First-principles data

gas-phase insertion reaction of SiCl2 with MoCl4 giving Mo(SiCl3)Cl3; CCSD(T)//ωB97X-D3(BJ) (remark: the same calculation in ωB97M-V missed its lab check on transition metals' reaction enthalpies); enthalpy change from reactants to products at 298 K: -165.4 kJ/mol
homogeneous gas reaction in which SiH(CH3)3 and Al(CH3)3 swap ligands to yield Si(CH3)4 and AlH(CH3)2; CCSD(T)//ωB97X-D3(BJ) (remark: not checked against measurements); enthalpy change from reactants to products at 298 K: -2.2 kJ/mol
the gas-phase reaction MoOCl2 → MoCl2 + O; ωB97M-V//PBE0-D3(BJ) (remark: not checked against measurements); molar enthalpy of reaction at 298 K: 634.5 kJ/mol
the gas-phase reaction CHCCCH → CHCCC + H; rev-vdW-DF2//PBE0-D3(BJ); molar enthalpy of reaction at 298 K: 531.0 kJ/mol
the gas-phase ligand exchange TaCl5 + SiH2Cl2 → TaHCl4 + SiHCl3; PW6B95-D3(BJ)//ωB97X-D3(BJ) (remark: not checked against measurements); enthalpy change from reactants to products at 298 K: 30.1 kJ/mol
the gas-phase reaction Hf(CH3O)3Cp + cyclo[NHSiH2NHSiH2] → Hf(cyclo[NSiH2NHSiH2])(CH3O)3 + CpH, second reactant: a molecular model of a silazane ring of two Si; surface modeled: silicon nitride; PW6B95-D3(BJ)//ωB97X-D3(BJ) (remark: not checked against measurements; a structure keeps a stray imaginary mode); enthalpy change from reactants to products at 298 K: 53.7 kJ/mol
gas-phase reaction Pt(CH3)3Cp → Pt(cyclo[CCHCHCHCH])(CH3)2 + CH4; r²SCAN-D4//PBE0-D3(BJ) (remark: not checked against measurements); molar enthalpy of reaction at 298 K: 144.3 kJ/mol
gas-phase reaction GaCp3 + H2O → GaCp2(OH) + CpH; CCSD(T)//PBE0-D3(BJ) (remark: not checked against measurements); reaction enthalpy change, ΔH_rxn (298 K): -11.2 kJ/mol
gas-phase reaction Al(N(CH3)2)I2 → AlHI2 + CH3NCH2; ωB97M(2)//PBE0-D3(BJ) (remark: not checked against measurements); molar enthalpy of reaction at 298 K: 187.9 kJ/mol
gas-phase reaction Pt(MeCp)Me3 + NH3 → PtMe3(NH2) + MeCpH; ωB97M(2)//PBE0-D3(BJ) (remark: not checked against measurements); reaction enthalpy change, ΔH_rxn (298 K): 187.6 kJ/mol
gas-phase reaction TiI3 → TiI2 + I; ωB97M(2)//PBE0-D3(BJ) (remark: not checked against measurements); molar enthalpy of reaction at 298 K: 285.0 kJ/mol
gas-phase reaction Ta(nPr)Cl4 → TaHCl4 + propene; ωB97M(2)//PBE0-D3(BJ) (remark: not checked against measurements); reaction enthalpy change, ΔH_rxn (298 K): 117.0 kJ/mol
gas-phase reaction Ca(OiPr)2 → Ca(OH)(OiPr) + propene; CCSD(T)//PBE0-D3(BJ) (remark: not checked against measurements); reaction enthalpy change, ΔH_rxn (298 K): 60.3 kJ/mol
gas-phase reaction MoCl5 → MoCl4 + Cl; r²SCAN-D4//PBE0-D3(BJ); molar enthalpy of reaction at 298 K: 204.3 kJ/mol
the gas-phase reaction Mo(CH2CHCH2)Cp(CO)2 → MoCp(CO)2 + CH2CHCH2; r²SCAN-D4//PBE0-D3(BJ) (remark: not checked against measurements; a ground state's spin is unsure); molar enthalpy of reaction at 298 K: 314.5 kJ/mol
the gas-phase oxidative addition CuCl + CH3OH → CuH(CH3O)Cl; ωB97M-V//ωB97X-D3(BJ) (remark: this method missed its lab check on transition metals' reaction enthalpies; a species has a lower, rearranged form; a species is a high-lying triplet, not what would really form); enthalpy change from reactants to products at 298 K: 225.3 kJ/mol; ΔG of reaction at 100 °C and 1 bar: 264.9 kJ/mol; ΔG of reaction at 200 °C and 1 bar: 276.1 kJ/mol; ΔG of reaction at 300 °C and 1 bar: 287.0 kJ/mol; ΔG of reaction at 400 °C and 1 bar: 297.8 kJ/mol
gas-phase reaction GaH2(SH) → GaH + H2S; ωB97M-V//PBE0-D3(BJ) (remark: not checked against measurements); reaction enthalpy change, ΔH_rxn (298 K): 150.4 kJ/mol; Gibbs energy change on reaction at 298 K and 1 bar: 112 kJ/mol; Gibbs energy change on reaction at 500 K and 1 bar: 87 kJ/mol; Gibbs energy change on reaction at 700 K and 1 bar: 62 kJ/mol
gas-phase reaction CH3N(CH3)CCH → CH3NCCH + CH3; ωB97M-V//PBE0-D3(BJ); molar enthalpy of reaction at 298 K: 281.0 kJ/mol
gas-phase reaction P(NEtMe)3 + H2O → P(NEtMe)2(OH) + HNEtMe; r²SCAN-D4//PBE0-D3(BJ) (remark: not checked against measurements); reaction enthalpy change, ΔH_rxn (298 K): -21.6 kJ/mol
gas-phase reaction Hf(OEt)4 → HfH(OEt)3 + MeCHO; CCSD(T)//PBE0-D3(BJ) (remark: not checked against measurements); reaction enthalpy change, ΔH_rxn (298 K): 231.0 kJ/mol
gas-phase reaction InCl3 + H2O → InCl2(OH) + HCl; CCSD(T)//PBE0-D3(BJ) (remark: not checked against measurements); reaction enthalpy change, ΔH_rxn (298 K): 76.5 kJ/mol
the gas-phase ligand exchange Ir(CH2CHCH2)(CO)3 + AlH3 → IrH(CO)3 + AlH2(CH2CHCH2); ωB97M-V//ωB97X-D3(BJ) (remark: not checked against measurements); enthalpy change from reactants to products at 298 K: -10.4 kJ/mol; ΔG of reaction at 100 °C and 1 bar: -27.3 kJ/mol; ΔG of reaction at 200 °C and 1 bar: -32.3 kJ/mol; ΔG of reaction at 300 °C and 1 bar: -37.4 kJ/mol; ΔG of reaction at 400 °C and 1 bar: -42.6 kJ/mol
the gas-phase reaction TiCl3(NEtMe) → TiHCl3 + MeN=CHMe; ωB97M-V//PBE0-D3(BJ) (remark: not checked against measurements); reaction enthalpy change, ΔH_rxn (298 K): 208.3 kJ/mol; Gibbs energy change on reaction at 298 K and 1 bar: 159 kJ/mol; Gibbs energy change on reaction at 500 K and 1 bar: 123 kJ/mol; Gibbs energy change on reaction at 700 K and 1 bar: 86 kJ/mol
gas-phase reaction TaMe5 + NH3 → TaMe4(NH2) + CH4; r²SCAN-D4//PBE0-D3(BJ) (remark: not checked against measurements); reaction enthalpy change, ΔH_rxn (298 K): -109.9 kJ/mol
gas-phase reaction SiH3Cl → SiH3 + Cl; r²SCAN-D4//PBE0-D3(BJ) (remark: not checked against measurements); molar enthalpy of reaction at 298 K: 442.6 kJ/mol
gas-phase reaction HfH4 + H2S → HfH3(SH) + H2; CCSD(T)//PBE0-D3(BJ) (remark: not checked against measurements); reaction enthalpy change, ΔH_rxn (298 K): -146.8 kJ/mol
the gas-phase reaction V(O)Et3 → V(O)HEt2 + C2H4; PBE0-D3(BJ) (remark: not checked against measurements); reaction enthalpy change, ΔH_rxn (298 K): 130.4 kJ/mol; reaction entropy ΔSr (298 K, 1 bar): 117 J/(mol K)
gas-phase reaction CuCl + H2O2 → Cu(OOH) + HCl; CCSD(T)//ωB97X-D3(BJ) (remark: the same calculation in ωB97M-V missed its lab check on transition metals' reaction enthalpies); enthalpy change from reactants to products at 298 K: 112.6 kJ/mol
gas-phase reaction SiH3Cl → SiHCl + H2; RPBE//PBE0-D3(BJ) (remark: not checked against measurements); molar enthalpy of reaction at 298 K: 173.8 kJ/mol
gas-phase reaction Ag(OEt) → AgH + MeCHO; r²SCAN-D4//PBE0-D3(BJ) (remark: not checked against measurements); reaction enthalpy change, ΔH_rxn (298 K): 26.9 kJ/mol
gas-phase insertion reaction of SiF2 with RhCl(CO)2 giving Rh(SiClF2)(CO)2; CCSD(T)//ωB97X-D3(BJ) (remark: the same calculation in ωB97M-V missed its lab check on transition metals' reaction enthalpies); enthalpy change from reactants to products at 298 K: -227.8 kJ/mol
gas-phase reaction MoO2Br2 + SiH(NH2)3 → MoH(O)(OSi(NH2)3)Br2, second reactant: a molecular model of a hydride on nitride; surface modeled: silicon nitride; PBE0-D3(BJ)//ωB97X-D3(BJ) (remark: not checked against measurements; the new group bends back onto the metal, which a surface may not allow); enthalpy change from reactants to products at 298 K: -111.9 kJ/mol